Computed values

ωB97X-D3(BJ) predicts that gaseous WO(OMe)⁻ (triplet, anion of: methoxooxotungsten) (remark: a ground state's spin is unsure) has a shortest W–O bond length (central atom to ligand) of 1.734 Å, a max. central atom-ligand distance d(W-O) of 1.935 Å and a bond angle ∠(O–W–O) of 159 °.